DFT results

| Crystal | Space group | Case | Theory | Remark | Result |
|---|---|---|---|---|---|
| ZnCuAl<sub>4</sub>O<sub>8</sub> | F-43m, no. 216 | - | PBE+D3(BJ) | doubtful: it includes the strain energy of another functional's geometry | E<sub>mix</sub> (ref. CuAl<sub>2</sub>O<sub>4</sub> and ZnAl<sub>2</sub>O<sub>4</sub>, both I41/amd) 1.805 meV per atom |
| (110) ZrTiO<sub>4</sub> surface | C2/m, no. 12 | t<sub>film</sub> = 3.6 Å | SevenNet-0+D3(BJ) (machine-learned potential) | - | γ<sub>surf</sub> 0.74 J/m^2 |
| NbP | I4<sub>1</sub>md, no. 109 | - | DFT (PBEsol) | - | E<sub>f</sub> -1.11 eV atom⁻¹ |
| Hf<sub>3</sub>SiO<sub>8</sub> | Immm, no. 71 | - | DFT (LDA) | doubtful: it includes the strain energy of another functional's geometry | E<sub>mix</sub> (ref. HfO<sub>2</sub> and SiO<sub>2</sub>, both P42/mnm) 100.3 meV per atom |